Calculated properties

a-GaZnO (Ga:Zn = 5:1), O atom (bonded to 3 Ga; 3.74 Å from the defect) at interstitial H (charge -1; as H on metal; nearest metals Ga at 1.7 Å, Zn at 1.7 Å, Ga at 3.0 Å, Ga at 3.1 Å and Ga at 3.2 Å) by HSE06 on r2SCAN geometries (remark: such values missed their lab check; a learned potential made the glass; usually not the lowest form at this charge; includes a lasting rearrangement of the glass) -> quadrupole coupling C_Q of ¹⁷O 5.37 MHz
amorphous In-Ga-Zn oxide (In:Ga:Zn = 2:3:1), O atom (bonded to 2 In and 2 Ga; 2.84 Å from the defect) at interstitial H (charge +1; as a hydroxyl; nearest metals Ga at 2.4 Å, Ga at 2.5 Å, In at 2.7 Å, Ga at 2.9 Å and Ga at 3.0 Å) by LAK on r2SCAN geometries (remark: such values missed their lab check; a learned potential made the glass; the sign means little, as η is near 1) -> quadrupole coupling C_Q of ¹⁷O -2.25 MHz
amorphous In-Ga oxide (In:Ga = 1:2), O atom (bonded to 2 In and 2 Ga at 2.00 to 2.39 Å), defect-free, quenched sample 4 by LAK on r2SCAN geometries (remark: such values missed their lab check; a learned potential made the glass) -> quadrupole coupling C_Q of ¹⁷O -1.94 MHz
a-InGaO (In:Ga = 2:1), O atom (bonded to 2 In and 2 Ga; 3.91 Å from the defect) at an O vacancy (charge +2; the missing O was bonded to 3 In; nearest metals In at 2.2 Å, In at 2.3 Å, In at 2.5 Å, In at 3.4 Å and In at 3.4 Å) by HSE06 on r2SCAN geometries (remark: such values missed their lab check; a learned potential made the glass) -> quadrupole coupling C_Q of ¹⁷O -1.40 MHz
a-InZnO (In:Zn = 1:1), O atom (bonded to 1 In and 3 Zn; 2.72 Å from the defect) at an O vacancy holding one H (charge +1; as H on metal; the missing O was bonded to 3 In; nearest metals In at 1.9 Å, In at 2.3 Å, In at 2.6 Å, Zn at 3.3 Å and Zn at 3.3 Å) by LAK on r2SCAN geometries (remark: such values missed their lab check; a learned potential made the glass; includes a lasting rearrangement of the glass) -> quadrupole coupling C_Q of ¹⁷O 1.11 MHz
a-InZnO (In:Zn = 5:1), O atom (bonded to 3 In at 2.06 to 2.13 Å), quenched structure 7, no defects by r2SCAN with semicore states (remark: such values missed their lab check; a learned potential made the glass) -> quadrupole coupling C_Q of ¹⁷O 4.87 MHz
a-InZnO (In:Zn = 1:2), O atom (bonded to 3 In; 3.59 Å from the defect) at an O vacancy (charge 0; the missing O was bonded to 2 In and 2 Zn; nearest metals In at 1.5 Å, Zn at 1.9 Å, Zn at 2.4 Å, In at 2.5 Å and Zn at 2.9 Å) by r2SCAN meta-GGA (remark: such values missed their lab check; a learned potential made the glass; includes a lasting rearrangement of the glass) -> quadrupole coupling C_Q of ¹⁷O 4.62 MHz, field-gradient asymmetry η 0.32
amorphous In-Ga-Zn oxide (In:Ga:Zn = 3:1:1), O atom (bonded to 1 In and 2 Ga; 1.78 Å from the defect) at interstitial H (charge -1; as a hydroxyl; nearest metals Ga at 2.6 Å, Ga at 2.7 Å, In at 2.7 Å, In at 2.8 Å and In at 3.2 Å) by r2SCAN meta-GGA (remark: such values missed their lab check; a learned potential made the glass; metals trap two of the electrons, and in HSE06 such forms are almost never as stable as charge +1; the sign means little, as η is near 1) -> quadrupole coupling C_Q of ¹⁷O 3.70 MHz, field-gradient asymmetry η 1
amorphous 3:2:1 indium-gallium-zinc oxide, O atom (bonded to 1 In, 1 Ga and 1 Zn; 2.74 Å from the defect) at an O vacancy with one H 3.5 Å away (charge -1; as H on metal; the missing O was bonded to 1 Ga and 3 Zn; the metals nearest to the vacant site are Zn at 1.5 Å, Ga at 1.7 Å, Zn at 2.0 Å, In at 3.3 Å and Ga at 3.5 Å) by r2SCAN meta-GGA (remark: such values missed their lab check; a learned potential made the glass; metals trap two of the electrons, and in HSE06 such forms are almost never as stable as charge +1) -> quadrupole coupling C_Q of ¹⁷O 3.62 MHz, field-gradient asymmetry η 0.51
amorphous 1:4:1 indium-gallium-zinc oxide, O atom (bonded to 3 Ga; to 2 Ga without the defect; 2.34 Å from the defect) at interstitial H (charge -1; as H on metal; nearest metals Ga at 1.6 Å, Ga at 1.6 Å, Ga at 2.5 Å, Ga at 3.1 Å and Ga at 3.3 Å) by r2SCAN meta-GGA (remark: such values missed their lab check; a learned potential made the glass; usually not the lowest form at this charge; includes a lasting rearrangement of the glass) -> quadrupole coupling C_Q of ¹⁷O 3.98 MHz, field-gradient asymmetry η 0.54
amorphous 1:3:6 indium-gallium-zinc oxide, O atom (bonded to 1 Ga and 3 Zn at 1.92 to 2.08 Å), quenched structure 5, no defects by r2SCAN with semicore states (remark: such values missed their lab check; a learned potential made the glass) -> quadrupole coupling C_Q of ¹⁷O 2.50 MHz
a-InZnO (In:Zn = 1:3), O atom (bonded to 3 In and 1 Zn at 1.94 to 2.15 Å), quenched structure 5, no defects by LAK on r2SCAN geometries (remark: such values missed their lab check; a learned potential made the glass; the sign means little, as η is near 1) -> quadrupole coupling C_Q of ¹⁷O -1.95 MHz
a-GaZnO (Ga:Zn = 1:5), O atom (bonded to 2 Ga and 1 Zn; 3.10 Å from the defect) at interstitial H (charge -1; as H on metal; nearest metals Zn at 1.6 Å, Zn at 1.8 Å, Zn at 3.1 Å, Zn at 3.2 Å and Ga at 3.3 Å) by LAK on r2SCAN geometries (remark: such values missed their lab check; a learned potential made the glass; usually not the lowest form at this charge) -> quadrupole coupling C_Q of ¹⁷O 3.35 MHz
am-Ga2O3, O atom (bonded to 3 Ga; 3.11 Å from the defect) at an O vacancy holding one H (charge +1; as H on metal; the missing O was bonded to 3 Ga; nearest metals Ga at 1.6 Å, Ga at 2.8 Å, Ga at 3.0 Å, Ga at 3.1 Å and Ga at 3.3 Å) by HSE06 on r2SCAN geometries (remark: such values missed their lab check; a learned potential made the glass) -> quadrupole coupling C_Q of ¹⁷O 6.20 MHz
a-InGaO (In:Ga = 3:1), O atom (bonded to 3 In and 1 Ga; 3.10 Å from the defect) at an O vacancy (charge 0; the missing O was bonded to 2 In and 2 Ga; nearest metals Ga at 1.5 Å, Ga at 1.7 Å, In at 2.5 Å, In at 2.7 Å and In at 3.6 Å) by HSE06 on r2SCAN geometries (remark: such values missed their lab check; a learned potential made the glass) -> quadrupole coupling C_Q of ¹⁷O -1.36 MHz
amorphous Ga-Zn oxide (Ga:Zn = 2:1), O atom (bonded to 2 Ga and 1 Zn at 1.82 to 1.95 Å), defect-free, quenched sample 5 by r2SCAN with semicore states (remark: such values missed their lab check; a learned potential made the glass) -> quadrupole coupling C_Q of ¹⁷O 5.28 MHz